Calculated properties

Formula & System & Theory & Remark & Result \\
\hline
amorphous SiO2 with 4.1 Si-CH3 per nm² & O atom (in C5H8O2; bonded to H and C) of reacted acetylacetone (enol) (turned into C6H11O2 (with CH3 from the slab, on Si)), coverage 0.69 per nm² & HSE06 ΔSCF on r2SCAN+rVV10 geometries & not checked against measurements; one small patch, and a learned potential made the glass; other products may be lower & core-level O 1s binding-energy shift (relative to O bonded to H and C in gaseous Hacac) -1.13 eV \\
underdense amorphous InGaZnO$_{4}$ of density 5.53 g/cm³ & O atom (neighbours In at 2.05 Å (which has 5 O), In at 2.11 Å (4 O), In at 2.12 Å (6 O); 3.26 Å from the defect) at an O vacancy (charge +1; the missing O was bonded to 3 In and 1 Ga; nearest metals In at 1.8 Å, Ga at 2.0 Å, In at 2.5 Å, In at 2.6 Å and Zn at 3.2 Å) & DFT-r2SCAN & a learned potential made the glass; this form is never the stable one in HSE06 & local s spin magnetization inside the PAW sphere 0.004 electrons; p-electron spin moment of the atom within its PAW sphere 0.057 electrons \\
Zn interstitial in a-Ta$_{50}$Si$_{20}$N$_{30}$ & atom relaxed after insertion at the largest voids, unweighted mean over sites & DFT-r2SCAN & this method missed its lab check; a learned potential made the glass; some hops don't start from their lowest state; some hops end in hardly any well; single hops understate the barrier to diffusion & min E$_{m}$ (single hop) 1.14 eV; solution energy at the easiest hop's saddle against bulk Zn 1.98 eV \\
gas-phase dissociation AsEt⁺ → As + C2H5⁺ & - & ωB97M-V//ωB97X-D3(BJ) & not checked against measurements & E$_{diss}$ at 0 K 1.92 eV \\
amorphous In-Ga-Zn oxide (In:Ga:Zn = 2:3:1) & O atom (bonded to 2 In, 1 Ga and 1 Zn; 3.10 Å from the defect) at interstitial H (charge -1; as a hydroxyl; nearest metals Zn at 2.5 Å, Ga at 2.5 Å, Ga at 2.6 Å, Ga at 2.8 Å and Ga at 3.2 Å) & DFT-r2SCAN & such values missed their lab check; a learned potential made the glass; metals trap two of the electrons, and in HSE06 such forms are almost never as stable as charge +1 & oxygen-17 quadrupolar coupling C_Q -3.31 MHz; electric field gradient asymmetry parameter 0.13 \\
tetragonal P42/nmc ZrO$_{2}$ containing 12.5 Al atoms per 100 cation sites and 3.12 compensating vacancies per 100 O sites (dopants successively filling adjacent cation sheets normal to the polar phase's [010] direction) & fully relaxed Zr$_{28}$Al$_{4}$O$_{62}$ supercell & DFT-r2SCAN & the same calculation in r2SCAN+rVV10 missed its lab check & direction-averaged clamped-strain static permittivity 37.5; ε$_{min}$^S (static, smallest principal value) 23.1; intermediate principal value of the clamped static dielectric tensor 40.5; largest eigenvalue of the static dielectric tensor at fixed strain 49.0 \\
amorphous indium gallium zinc oxide with an atomic ratio of In:Ga:Zn = 1:3:2 & O atom (bonded to 1 Ga and 3 Zn; to 1 Ga and 2 Zn without the defect; 3.96 Å from the defect) at an O vacancy holding two H (charge +2; as one H on metal and a hydroxyl; the missing O was bonded to 1 Ga and 3 Zn; nearest metals Ga at 1.7 Å, Zn at 2.1 Å, Zn at 2.2 Å, Zn at 2.7 Å and Ga at 3.0 Å) & DFT-r2SCAN & not checked against measurements; a learned potential made the glass; includes a lasting rearrangement of the glass; without the cell's charged background, about 0.2 eV higher per unit of positive charge; with the core hole its sign may differ & initial-state O 1s core-level binding energy shift relative to the O average in the defect-free film 0.69 eV; initial-state O 1s core-level binding energy shift relative to the same atom in the defect-free structure 0.97 eV \\
aqueous Ge-H hydrolysis of the SiGe model cluster GeH$_{2}$(SiH$_{3}$)-H by H2O & in neat water with 3 additional explicit waters, direct route without adduct formation & PBE0-D3(BJ)/SMD//B3LYP-D4 & this method missed its lab check; the change with temperature is unreliable; ωB97M-V's barriers for Ge and SiGe are far above those from measured etch rates & log10 of the per-bond transition state theory rate in s⁻¹ at 80 °C in pure H2O -14.7; log10 of the per-bond transition state theory rate in s⁻¹ at 160 °C in pure H2O -11.1 \\
dissociation of adsorbed Al(N(CH$_{3}$)$_{2}$)(acac) into adsorbed Al(N(CH$_{3}$)$_{2}$) and adsorbed acac on the Al/Ir-terminated IrAl(110) surface & acac: acetylacetonate & harmonic transition-state theory on rev-vdW-DF2 & this method missed its lab check on barriers; the saddle has no imaginary mode on a rigid slab; the surface itself rearranges; a much lower path may exist; DFT didn't follow the whole path & 200 °C forward rate constant, log10(k/s⁻¹) -5.2; 300 °C forward rate constant, log10(k/s⁻¹) -2.2; 400 °C forward rate constant, log10(k/s⁻¹) -0.2; log10(k$_{rev}$/s⁻¹) at 300 °C, per site at unit coverages 6.8 \\
monoclinic HfO$_{2}$ & C–Ti complex (C$_{\mathrm{O}}$–Ti$_{\mathrm{Hf}}$), q = +2, 3-coordinate O site, point group C1 & PBEsol at r2SCAN's lattice & - & ⟨d(C–O)⟩ over 2 O neighbors of the defect C 1.476 Å \\
lone Ru adatom at an A-type step edge on the Ru(0001) surface & - & transition-state theory on r2SCAN+rVV10 with PBEsol's prefactor & this method missed its lab check on barriers; the slab's magnetism may be an artefact; the prefactor is assumed, and may be tenfold off & exchange-mediated step-descent rate per path, 25 °C 20000 s⁻¹; exchange-mediated step-descent rate per path, 100 °C 900000 s⁻¹; exchange-mediated step-descent rate per path, 250 °C 7e+07 s⁻¹; exchange-mediated step-descent rate per path, 400 °C 7.8e+08 s⁻¹ \\
monoclinic HfO2(010) between TiN(001) electrodes with 7.5 more O per nm² & Hf atom (bonded to 7 O at 2.01 to 2.81 Å; 3.1 Å into the monoclinic HfO2(010) from the electrode's outer plane) in a stack & DFT-r2SCAN & one small model of the interface & ground-state atoms-in-molecules (AIM) charge on Hf 2.71 e; screening charge (electrons gained) on the core-hole atom in bands within roughly 1 eV of E$_{F}$ 0.11 \\